{"compound": "α-cristobalite SiO₂(101) surface with 4.9 NH₂/nm²", "system": "band of the Si-N stretch of NH bonded to Hf and Si (one mode per cell) at the reacting site after the step N-H* + Hf(NEtMe)4 → N-Hf(NEtMe)3* + HNEtMe, in-plane cell area of 1.6 nm²", "method": "rev-vdW-DF2", "remark": "one of several forms of this termination; the product may have lower forms", "mean bond distance of the stretching bonds [angstrom]": 1.702}
{"compound": "hydroxylated (001) surface of monoclinic HfO₂ with 7.6 bridging OH groups per nm²", "system": "band of the antisymmetric Hf-O stretch of O bonded to three Hf (mixed with the skeletal bend at Hf bonded to Cl and four O; Hf-O stretch of O bonded to two Hf; the 2nd highest in wavenumber of 3 such; one mode per cell) at the reacting site after the step O-H* + (O)2HfCl2* → (O)3HfCl* + HCl (earlier: HfCl4 binds at O-H and loses Cl as HCl, then the grafted group loses Cl as HCl to another O-H; one surface proton had also moved), in-plane cell area of 1.1 nm²", "method": "r²SCAN+rVV10", "remark": "the product may have lower forms", "mean bond distance of the stretching bonds [angstrom]": 2.090, "interatomic force constant along the bond axis, from the Cartesian Hessian [eV/Å²]": 6.5}
{"compound": "β-Si₃N₄(0001) with surface densities of 6.0 nm⁻² for NH₂ and 6.0 nm⁻² for NH", "system": "band of the symmetric N-H stretch of weakly hydrogen-bonded NH2 bonded to Si (one mode per cell) at the reacting site after the step N-H* + RuCp2 → N-Ru(C5H5)* + CpH, in-plane cell area of 1.5 nm²", "method": "rev-vdW-DF2", "remark": "the product may have lower forms", "mean bond distance of the stretching bonds [angstrom]": 1.023}
{"compound": "Ru(0001) covered by a quarter monolayer of hcp-hollow O in a (2×2) structure", "system": "band of the antisymmetric C-H stretch of CH3 bonded to N (the higher in wavenumber of 2 such; 9 modes per cell) at the reacting site after the step Ti(NMe2)4 → Ti(NMe2)3* + NMe2*, in-plane cell area of 1.0 nm²", "method": "r²SCAN+rVV10", "remark": "the product may have lower forms", "mean bond distance of the stretching bonds [angstrom]": 1.095, "interatomic force constant along the bond axis, from the Cartesian Hessian [eV/Å²]": 29.1}
{"compound": "amorphous InGaZnO₄ with 6.9 OH/nm²", "system": "band of the O-H stretch of hydrogen-bonded OH bonded to Ga and In (the higher in wavenumber of 2 such; one mode per cell) at the reacting site before the step O-H* + O-SiH2(NEt2)* → (O)2SiH2* + HNEt2 (earlier: SiH2(NEt2)2 binds at O-H and loses NEt2 as HNEt2), in-plane cell area of 1.2 nm²", "method": "rev-vdW-DF2", "remark": "one small patch, and a learned potential made the glass", "mean bond distance of the stretching bonds [angstrom]": 0.994}
{"compound": "Si(110) with adsorbed H covering the rest of the surface", "system": "band of the Si-H stretch of SiH bonded to three Si (mixed with the As-H stretch of AsH2 bonded to Si; 3 modes per cell) at the reacting site after the step AsH3(g) → AsH2* + H* (at two bonded surface atoms (bare Si and bare Si)), in-plane cell area of 1.3 nm²", "method": "r²SCAN+rVV10", "remark": "the product may have lower forms", "mean bond distance of the stretching bonds [angstrom]": 1.493, "interatomic force constant along the bond axis, from the Cartesian Hessian [eV/Å²]": 15.9}